We ran RPBE + transition-state theory with a kT/h prefactor on a Ge dangling bond (backed by three O) near the interface of nitrided GeO2 on Ge(001) (5.1 Å into the amorphous GeO2 from interface 1, total charge 0, reaction: Ge• + HF → Ge-F + H) (remark: one path at one site in one model; the released atom ends up bonded, not free; not checked against measurements) and found that its log10 of the zero-point-corrected forward rate per second (at 125 °C) is -6.1, its log10 of the zero-point-corrected forward rate per second (at 400 °C) is 1.9, its log10 of the zero-point-corrected reverse rate per second (at 125 °C) is -5.9 and its log10 of the zero-point-corrected reverse rate per second (at 400 °C) is 2.0.
When a Ge-centred dangling bond with Si₂Ge back-bonds near the SiO2/Si0.5Ge0.5(001) interface with Si0.5Ge0.5 at its own relaxed lattice constant (0.5 Å into the Si0.5Ge0.5 from interface 2, total charge 0, reaction: Ge-H + H2O → Ge-OH + H2) is calculated with HISS + transition-state theory with a kT/h prefactor (remark: one path at one site in one model; not checked against measurements), the log10 of the zero-point-corrected forward rate per second (at 125 °C) is -16.2 and the log10 of the zero-point-corrected forward rate per second (at 400 °C) is -4.1.